With optB88-vdW, we obtain for tetragonal W3Ta3N4 in P4mm (+2.25% [001] uniaxial strain) a volume per atom of 12.0 Å3/atom.

Calculations on monoclinic AsP4TaO10 in Pc with DFT (r2SCAN) yield a volume per atom of 14.4 Å3/atom.

With DFT-PBEsol, we obtain for cubic GaInSb2 in F-43m a volume per atom of 31.6 Å3/atom.

Calculations on orthorhombic MgGeAs2 in Pna21 with vdW-DF-cx yield a volume per atom of 25.7 Å3/atom.